Within harmonic transition-state theory on r²SCAN+rVV10//rev-vdW-DF2, the reaction Ti(N(CH3)2)2Cl2* → Ti(N(CH3)2)2Cl* + Cl* on Al-terminated Al3Ti(110) precovered with 8.6 C per nm² (1.4 nm² cell) (remark: the same calculation in rev-vdW-DF2 missed its lab check on clean surfaces' barriers; the surface itself rearranges; the layer rearranges into a lower form than its reference; it may split as it lands; the layer has a lower arrangement that the search missed; the barrier may be too high, as the path starts above the reactants' lowest state; counts from the reactant's rearranged layer; may include a further rebuilding of the surface; the barrier may be too low, as DFT didn't follow the whole path) is found to have a log10 of the forward rate constant in s⁻¹ (200 °C) of 8.5, a log10 of the forward rate constant in s⁻¹ (300 °C) of 9.3 and a log10 of the forward rate constant in s⁻¹ (400 °C) of 9.9.
Within r²SCAN ΔSCF on r²SCAN+rVV10 geometries, a C atom (in C8H24N4Ta; bonded to 3 H and N; one of 8 alike) of reacted Ta(NMe2)5 (split into C8H24N4Ta (on Ru) and C2H6N (on Ru)) on adsorbate-free Ru (0001) facet (0.99 nm⁻² coverage) (remark: not checked against measurements; other products may be lower) is found to have a core-level C 1s binding-energy shift (relative to C bonded to 3 H and N in gaseous Ta(NMe2)5, after adding the adsorbate-free surface's work function) of 0.06 eV.
4H-SiC(000-1), with one H on each top C atom, after replacing 1.0 H per nm² by Cl (0.98 nm² cell) was studied in r²SCAN+rVV10 (remark: on the hexagonally stacked one of this polytype's two terraces), where its number of broken back bonds in the cell equals 0.
Within HSE06 on r²SCAN geometries, an O atom (bonded to 1 In and 3 Zn; 3.53 Å from the defect) at an O vacancy holding one H (charge -1; as H on metal; the missing O was bonded to 1 In and 2 Zn; nearest metals Zn at 1.6 Å, Zn at 1.8 Å, In at 1.8 Å, In at 2.8 Å and Zn at 2.8 Å) in non-crystalline In–Ga–Zn oxide with [In]:[Ga]:[Zn] = 1:1:4 (remark: such values missed their lab check; a learned potential made the glass; metals trap two of the electrons, and in HSE06 such forms are almost never as stable as charge +1; the sign means little, as η is near 1) is found to have a quadrupole coupling C_Q of ¹⁷O of -2.38 MHz.